Crystal  Case  Theory  n at 589 nm including e–h interaction  lab value
aluminum nitride  applied [1-100]–[11-20] shear of +1.5%  HSE06+BSE  2.211  unstrained AlN (wurtzite, P63mc): refractive index = 2.1 (at 555 nm, 300 K)